compound & method & remark & rate per path of hopping in the easiest direction (25 °C) [s⁻¹] & rate per path of hopping in the easiest direction (100 °C) [s⁻¹] & rate per path of hopping in the easiest direction (250 °C) [s⁻¹] & rate per path of hopping in the easiest direction (400 °C) [s⁻¹] \\
\hline
lone W adatom on the Pb-alloyed Cu(111) surface, with Pb in 25% of top-layer sites & transition-state theory on RPBE with r²SCAN+rVV10's prefactor & not checked against measurements; the adatom is metastable, as it's lower once it enters or rearranges the surface; functionals disagree on its spin; the added element's arrangement is assumed & 0.22 & 94 & 93000 & 4.2e+06 \\